Computed values

* scandium indium aluminum nitride (ScInAl2N4) (R3m), +1.5% biaxial strain in the (0001) plane: r2SCAN meta-GGA strain energy 7.433 meV per atom, average in-plane stress (tensile positive) 7.930 GPa
* chalcopyrite zinc germanium diphosphide (I-42d), +1.12% shear strain between [100] and [001]: PBEsol+D3(BJ) strain energy 0.457 meV per atom, shearing stress 0.692 GPa
* wurtzite cadmium(II) selenide (P63mc), +1.12% shear strain between [1-100] and [0001]: r2SCAN meta-GGA strain energy 0.145 meV per atom, shearing stress 0.144 GPa
* ditantalum pentoxide (Pmmn), -3% biaxial strain in the (001) plane: r2SCAN meta-GGA strain energy 38.16 meV per atom, average in-plane stress (tensile positive) -14.35 GPa
* Li2CaMgBr4Cl2 (P1), -2% uniaxial strain along [010]: PET-MAD-S 1.6+D3(BJ) (machine-learned potential) strain energy 1.149 meV per atom, uniaxial tensile stress (negative in compression) -0.773 GPa
* potassium tin hafnium selenide (K2SnHfSe4) (P2/m), +2.25% shear strain between [100] and [010]: SOGGA strain energy 1.347 meV per atom, shearing stress 0.709 GPa
* barium copper arsenide (BaCu4As2) (Cmmm), +1.2% biaxial strain in the (100) plane: HSE06 hybrid DFT (remark: doubtful) strain energy 2.397 meV per atom
* LaPtSn intermetallic (P-6m2), -2.4% biaxial strain in the (11-20) plane: r2SCAN+rVV10 (remark: doubtful) strain energy 9.072 meV per atom
* Hg4Zn3Se2Te5 (R3m), +2.4% biaxial strain in the (11-20) plane: HISS+SOC strain energy 9.926 meV per atom, average in-plane stress (tensile positive) 2.156 GPa
* LiSb3O4Cl2 (Amm2), +3% biaxial strain in the (100) plane: MACE-MPA-0 (machine-learned potential) strain energy 9.446 meV per atom, average in-plane stress (tensile positive) 2.824 GPa
* Sr2TaNO3 (Cmcm), -2.4% biaxial strain in the (010) plane: r2SCAN+rVV10 strain energy 15.46 meV per atom, average in-plane stress (tensile positive) -7.272 GPa
* AlB4N5 (I-4m2), +2% uniaxial strain along [110]: PET-MAD-S 1.6 (machine-learned potential) strain energy 4.362 meV per atom, uniaxial tensile stress (negative in compression) 10.48 GPa
* barium trisulfide (Aea2), -2.4% uniaxial strain along [010]: r2SCAN meta-GGA strain energy 1.272 meV per atom, uniaxial tensile stress (negative in compression) -0.533 GPa
* cubic boron monoarsenide (F-43m), +2% biaxial strain in the (110) plane: PET-OMat-S (machine-learned potential) strain energy 11.21 meV per atom, average in-plane stress (tensile positive) 6.158 GPa
* SrSnO3 (Imma), +2.25% shear strain between [010] and [100]: PET-MAD-S 1.6 (machine-learned potential) strain energy 0.858 meV per atom, shearing stress 1.155 GPa
* antiperovskite Sr3PbO, +2% biaxial strain in the (110) plane: r2SCAN+rVV10 strain energy 7.399 meV per atom, average in-plane stress (tensile positive) 2.123 GPa